1. o-HfO2 [Pca21], Hf-site Al neighboring Hf-site Ti, charge 0, spin 1/2, about C1 symmetry, nucleus: Ti with 7 O at 1.84 to 2.70 Å, part of the defect, 2.7 Å from the atom with the most spin: DD-PBE0 on HSE06 geometries (remark: a lower, rearranged state exists; the electron may be partly the host's own) ∫(ρ↑ − ρ↓) dV over the atom's Voronoi cell -0.005 electrons
2. step Ir(cyclo-CH2CHCHCHCHCH)(EtCp)* → Ir(EtCp)* + cyclo-CH2CHCHCHCHCH* on Ir(100): harmonic transition-state theory on optB88-vdW//rev-vdW-DF2 (remark: the same calculation in rev-vdW-DF2 missed its lab check on barriers) log10(k_rev/s⁻¹) at 300 °C, per site at unit coverages -5.7
3. HfO2/nitrided SiO2 on Si(001), model's 12 Hf atoms bonded to six O in the amorphous HfO2 in a stack: PBEsol on HSE06 geometries (remark: atoms' shifts narrowly missed their lab check; one small model of the interface; the frozen core made Hf's shifts 21% too large in test molecules) site-averaged Hf 4f XPS binding energy shift from the mean peak position inside the amorphous HfO2 (initial-state approximation) -0.01 eV, lowest initial-state shift ΔEB of the Hf 4f level relative to its mean in the interior of the amorphous HfO2 -0.57 eV, max initial-state ΔEB(Hf 4f) relative to the average EB inside the amorphous HfO2 0.25 eV
4. amorphous SnO2, one He atom, at one cell's lowest site, centred 2.41 Å from the nearest atom of the undisturbed glass, closest contact He to O 2.47 Å, at rest: r²SCAN+rVV10 (remark: a learned potential made the glass) net Bader charge of the helium atom -0.02 e, displacement of the most displaced atom of the amorphous host 0.06 Å, glass strain energy 0.01 eV
5. amorphous In-Ga-O with In:Ga = 2:1, Ga atom (bonded to 5 O; 3.47 Å from the defect) at an O vacancy (charge 0; the missing O was bonded to 2 In and 1 Ga; nearest metals Ga at 1.6 Å, In at 2.0 Å, In at 2.6 Å, In at 3.1 Å and In at 3.4 Å): r2SCAN meta-GGA (remark: not checked against measurements; a learned potential made the glass; with the core hole its sign may differ) initial-state gallium 1s core-electron binding energy minus its mean value in the film without defects 0.04 eV, initial-state contribution to the Ga 1s binding energy shift, referenced to the same atom with no defect present 0.10 eV
6. 3C-SiC, Si-site Ni, 3C polytype, charge -1, spin 3/2, about Td symmetry, nucleus: C with 3 Si at 1.85 Å and 1 Ni at 1.98 Å, 1.98 Å from the atom with the most spin, mean of 4 alike: PBEsol on HSE06 geometries ¹³C isotropic hyperfine parameter a_iso 9.62 MHz, anisotropic ¹³C HFC A_aniso (A∥ = A_iso + 2A_aniso) 6.11 MHz, ∫(ρ↑ − ρ↓) dV over the atom's Voronoi cell 0.234 electrons
7. gas-phase silylation reaction TaI5 + Si2H6 → Ta(SiH3)I4 + SiH3I: ωB97M-V//ωB97X-D3(BJ) (remark: not checked against measurements) reaction Gibbs energy ΔrG at 100 °C and 1 bar 9.0 kJ/mol, reaction Gibbs energy ΔrG at 200 °C and 1 bar 7.9 kJ/mol, reaction Gibbs energy ΔrG at 300 °C and 1 bar 6.8 kJ/mol, reaction Gibbs energy ΔrG at 400 °C and 1 bar 5.8 kJ/mol
8. AlI4(ads) → AlI3(ads) + I(ads) on Al/Cu-terminated θ-CuAl2(101): rev-vdW-DF2 (remark: this method puts whole depositions too far uphill) ΔEr (each adsorbed species calculated separately) -0.90 eV
9. amorphous In-Ga-O with In:Ga = 3:1, In atom (bonded to 5 O; to 6 O without the defect; 3.80 Å from the defect) at interstitial H (charge -1; as a hydroxyl; nearest metals Ga at 2.3 Å, Ga at 2.4 Å, In at 2.8 Å, In at 3.0 Å and In at 3.1 Å): LAK on r²SCAN geometries (remark: such values missed their lab check, which had only other elements; a learned potential made the glass; it may ionize in a larger cell; metals trap two of the electrons, and in HSE06 such forms are almost never as stable as charge +1) ¹¹⁵In quadrupole coupling C_Q (eQV_zz/h) 272 MHz
10. wurtzite AlN, Al-site Ge neighboring Al-site Zr, charge +1, spin 1/2, about Cs symmetry, nucleus: N with 1 Ge at 1.85 Å, 2 Al at 1.91 Å and 1 Zr at 2.24 Å, 2.24 Å from the atom with the most spin: DD-PBE0 on HSE06 geometries (remark: this charge is never the stable one; rough, as it's sensitive to the k-mesh) a_iso(¹⁴N) 0.38 MHz, nitrogen-14 anisotropic hyperfine parameter (A∥ − a)/2 0.70 MHz
11. gas-phase dissociative ionization e⁻ + GaMe2(NMe3) → GaMe2 + NMe3⁺ + 2 e⁻: CCSD(T)//ωB97X-D3(BJ) (remark: not checked against measurements) thermochemical threshold at 0 K 8.68 eV
12. interstitial Ga near the interface of amorphous SiO2 on amorphous InGaZnO4 (model 2), 7.0 Å into the amorphous InGaZnO4 from interface 2, bonded to 4 O at charge +3: TASK (remark: one site in one model; shallow levels aren't counted; includes a wider rearrangement of the stack; the defect moves or rebonds away from this site) equilibrium charge state over the entire bandgap of amorphous InGaZnO4 3 e